DFT results

We ran revTPSS on TiMoS2Te2 (P-6m2, no. 187) (constrained to the ZrMoS2Te2 lattice) and found that its density of states within about 0.2 eV of the Fermi energy is 0.589 states/eV per atom, its spin polarization near the Fermi level is 42.44 % and its maximum spin magnetic moment on a single atom is 0.197 μB.

We ran v2-sregTM on WMo2Pt2 (I4mm, no. 107) and found that its density of states within about 0.2 eV of the Fermi energy is 0.559 states/eV per atom.